Calculated properties

* TiMo4 [C2/m]: r²SCAN shortest Ti–neighbor distance in the first coordination shell 2.711 Å, longest center-to-vertex distance in the Ti coordination polyhedron 2.776 Å
* VTiN2 [C2/m]: r²SCAN shortest Ti–neighbor distance in the first coordination shell 2.020 Å, longest center-to-vertex distance in the Ti coordination polyhedron 2.141 Å
* TiW2ZrC4 [C2/m]: r²SCAN shortest Ti–neighbor distance in the first coordination shell 2.186 Å, longest center-to-vertex distance in the Ti coordination polyhedron 2.248 Å
* Ni3CoTi4Si4 [Pm]: r²SCAN shortest Ti–neighbor distance in the first coordination shell 2.565 Å, longest center-to-vertex distance in the Ti coordination polyhedron 2.901 Å
* PtVTiS6 [Cm]: r²SCAN+D3(BJ) shortest Ti–neighbor distance in the first coordination shell 2.350 Å, longest center-to-vertex distance in the Ti coordination polyhedron 2.522 Å
* TiO2(B) [C2/m]: HSE shortest Ti–neighbor distance in the first coordination shell 1.753 Å, longest center-to-vertex distance in the Ti coordination polyhedron 2.120 Å
* TaTi2Se6 [C2/m]: r²SCAN+D3(BJ) shortest Ti–neighbor distance in the first coordination shell 2.525 Å, longest center-to-vertex distance in the Ti coordination polyhedron 2.588 Å